DFT results

PBE run on antiperovskite InTi3N finished: E_f = -0.9 eV per atom